First-principles data

an O vacancy with added S near the interface of amorphous SiO2 on amorphous InGaZnO4, 0.8 Å into the amorphous InGaZnO4 from interface 1 | TASK (remark: one site in one model; one charge is only metastable; the glass itself may hold the carrier; the passivant doesn't stay bonded at the defect; includes a wider rearrangement of the stack; an unsure charge correction; its depth differs with its charge; the same calculation in HSE06 missed its lab check) | thermodynamic transition level ε(+6/+5) relative to the valence band maximum of amorphous InGaZnO<sub>4</sub>: 3.38 eV
missing O atom with N added, near the boundary of amorphous Al<sub>2</sub>O<sub>3</sub> on amorphous InGaZnO<sub>4</sub>, 0.2 Å into the a-InGaZnO<sub>4</sub> from interface 1 | HSE06 (remark: one site in one model; the glass itself may hold the carrier; the defect moves or rebonds away from this site; includes a wider rearrangement of the stack; its depth differs with its charge; this method missed its lab check) | thermodynamic transition level ε(+5/+4) relative to the valence band maximum of amorphous InGaZnO<sub>4</sub>: 1.93 eV | thermodynamic transition level ε(+5/0) relative to the valence band maximum of amorphous InGaZnO<sub>4</sub>: 2.27 eV | thermodynamic transition level ε(+4/-1) relative to the valence band maximum of amorphous InGaZnO<sub>4</sub>: 2.33 eV